Simulation summary

Al2O3/Si(001), Si atom (bonded to 4 Si at 2.35 to 2.37 Å; 5.6 Å from the defect's centre; 8.6 Å into the Si from the other interface) at interstitial H (charge -1; 7.4 Å into the Si from the interface) in a stack / r2SCAN ΔSCF on HSE06 geometries (remark: atoms' shifts narrowly missed their lab check; one small model of the interface; the frozen core made Si's shifts 12% too large in test molecules) / Si 2p core-level shift relative to the same atom in the defect-free structure -0.33 eV
quartz (SiO2) [P3221], Ge_Si-H_i, spin state with total moment 1 μB for defect charge 0 and 0 μB for defect charge -1 / r²SCAN (remark: it has rearranged away from the named sites; one charge is never the lowest (negative U); such energies were too low in their lab check) / photon energy of vertical emission on electron capture at charge 0, if radiative 1.18 eV / vertical photoionisation energy for electron release from charge state -1 4.45 eV / vertical photoluminescence energy for hole capture at charge -1 2.15 eV / vertical optical ionization energy, hole to the valence band, initial charge state 0 5.43 eV
cleavage of SiH3CH3* into SiH2CH3* and H* on the (111) face of Ni/Si-terminated NiSi predosed with 1.9 acac per square nanometre, 1.54 nm² cell, acac: acetylacetonate / harmonic transition-state theory on r2SCAN+rVV10//rev-vdW-DF2 (remark: the same calculation in rev-vdW-DF2 missed its lab check on clean surfaces' barriers) / lg(k_fwd/s⁻¹) at 200 °C 10.1 / lg(k_fwd/s⁻¹) at 300 °C 10.4 / lg(k_fwd/s⁻¹) at 400 °C 10.6 / log10 k_b (s⁻¹ per site, unit coverages) at 300 °C 0.6 / log₁₀ of the reaction probability per gas-surface collision at 300 °C, without blocking by the layer -1.4
O3 adsorbed on the Ru(0001) surface precovered with 2.9 × 10^14 CH2CHCH2/cm², surface cell area 1.02 nm² / optB88-vdW//rev-vdW-DF2 (remark: the same calculation in rev-vdW-DF2 missed its lab check on clean surfaces; a stray imaginary mode, so a lower structure may lie near; an adsorbed state may be short-lived; it may split as it lands) / adsorption energy ΔE_ads (exothermic negative) -3.78 eV